{"formula": "tetragonal Pb₂ZrO₂Se₂", "sg": "No. 139", "case": "+3% strain along [110], no Poisson relaxation", "xc": "PBEsol", "hole effective mass (harmonic mean over directions) [m_e]": 0.273, "ΔE vs. the undeformed cell [meV atom⁻¹]": 12.25, "tension-positive uniaxial stress [GPa]": 6.310}
{"formula": "tetragonal Ca₂Au₂STeF₂", "sg": "No. 99", "xc": "rev-vdW-DF2", "remark": "without LO-TO splitting", "highest-frequency Γ mode without LO–TO splitting [cm-1]": 311}
{"formula": "Pt5Ag", "sg": "P4/mmm", "case": "-0.8% biaxial strain in the (100) plane", "xc": "EAM (force field)", "ΔE vs. the undeformed cell [meV atom⁻¹]": 1.714, "direction-averaged in-plane stress σ_ip (positive for tension) [GPa]": -2.287}
{"formula": "Ni4BSi", "sg": "P4/mmm", "xc": "PBEsol", "density of states N(E) averaged over approximately E_F ± 0.2 eV [states/eV per atom]": 0.330}
{"formula": "spinel Co₃Se₄", "sg": "No. 227", "xc": "r²SCAN", "bulk modulus K [GPa]": 115}
{"formula": "tetragonal Ca₂VO₄", "sg": "No. 139", "case": "at the lattice parameters of Sr₂VO₄", "xc": "PBEsol", "density of states N(E) averaged over approximately E_F ± 0.2 eV [states/eV per atom]": 0.311, "spin polarization near the Fermi level [%]": 83.61, "highest spin moment of any atom [Bohr magnetons]": 0.606}
{"formula": "tetragonal Nb₃B₂", "sg": "No. 127", "case": "biaxial ε_∥ = +2.4%, (001) plane", "xc": "MACE-MPA-0 (machine-learned potential)", "average volume per atom [Å³/atom]": 13}
{"formula": "rhombohedral NiO", "sg": "No. 166", "case": "+1.5% strain applied along the [1-100] axis", "xc": "PBEsol+U", "hole effective mass (harmonic mean over directions) [m_e]": 0.947, "highest spin moment of any atom [Bohr magnetons]": 1.719, "ΔE vs. the undeformed cell [meV atom⁻¹]": 1.437, "tension-positive uniaxial stress [GPa]": 3.924, "observed": "unstrained NiO (rhombohedral, R-3m): ordered moment 2 μB (for Ni, neutron diffraction); unstrained NiO (rocksalt, Fm-3m): hole mass 6 m_e"}
{"formula": "delta-Pd2Al3", "sg": "P-3m1", "xc": "r²SCAN", "a [angstrom]": 4.218, "c lattice constant [angstrom]": 5.158, "density [g/cm3]": 6.138, "mean nearest-neighbour distance [angstrom]": 2.530, "minimum distance from Al to its nearest neighbors [angstrom]": 2.521, "maximum first-shell Al–neighbour separation r_max [angstrom]": 3.045, "observed": "a = 4.219, c = 5.161 Å (D5_13), density 6.132 g/cm³ (X-ray)"}
{"formula": "orthorhombic AgCuCoSn", "sg": "No. 47", "case": "under +3% shear between [010] and [100]", "xc": "PBEsol", "lowest q = 0 optical phonon frequency ν_opt (minus sign if imaginary) [cm-1]": 76.91}
{"formula": "tetragonal InSnBi", "sg": "No. 107", "xc": "PET-OMat-S (machine-learned potential)", "remark": "without LO-TO splitting", "highest-frequency Γ mode without LO–TO splitting [cm-1]": 101}
{"formula": "cubic Mo₃Zn", "sg": "No. 223", "xc": "HISS", "density of states N(E) averaged over approximately E_F ± 0.2 eV [states/eV per atom]": 0.436, "elastic stiffness c11 [GPa]": 436.5, "elastic stiffness c12 [GPa]": 171.2}
{"formula": "triclinic Mg₂Ga₂Sn₃", "sg": "No. 2", "xc": "PBEsol", "density of states N(E) averaged over approximately E_F ± 0.2 eV [states/eV per atom]": 0.417}
{"formula": "monoclinic Cs₂KRbSe₆", "sg": "No. 8", "case": "at the lattice parameters of Cs₂KRbTe₆", "xc": "HSE06", "calculated min. direct gap [eV]": 1.966}
{"formula": "rhombohedral HgIrF₆", "sg": "No. 148", "xc": "LDA", "remark": "doubtful: the smearing may have much effect on the result", "net magnetic moment μ [Bohr magnetons per atom]": 0.1}
{"formula": "AgTePSe", "sg": "R3m", "xc": "HSEsol", "calculated min. direct gap [eV]": 0.325}